DFT results

PBE gives ordered Sn0.5Ge0.5 (#186) (remark: doubtful: it includes the strain energy of another functional's geometry) an energy relative to the P2 structure of -115.3 meV/atom. PBEsol gives L10 NiPt (#123) (remark: doubtful: it includes the strain energy of another functional's geometry) an energy relative to the P2 structure of -32.74 meV/atom.